DFT results

| crystal | space group | system | method | vacuum work function [eV] |
|---|---|---|---|---|
| ZnAgNiLa2(010) surface | P21/m | film thickness 9.0 Å | HISS+SOC | 3.1 |